Computed values

Compound, System, Method, Remark, Result
bare monoclinic WO3(001), "recoil ejection of O from the surface, kick along the outward normal to the O atom, which has 1 O-W bond to the surface and is outermost, 1.08 nm² cell at 0 K", PBEsol on r2SCAN geometries, not checked against measurements, rigid dissociation energy for loss of neutral O (no atoms relaxed) 8.37 eV
"thermal ALD of Ru on Ru(10-11) from Ru(cymene)(chd), then HCOOH", "doses: 10 Pa for 2 s then 100 Pa for 10 s, with 5 s purges, chd: 1,3-cyclohexadiene, cymene: p-cymene", a mean-field microkinetic model on rev-vdW-DF2 (worse than guessing on published processes), "this model missed its lab check; the model has no sink for the precursor's carbon, so any that stays limits growth; self-limited growth, with solid C favoured", net Ru atom uptake per ALD cycle at 300 °C 0.49 atoms/nm²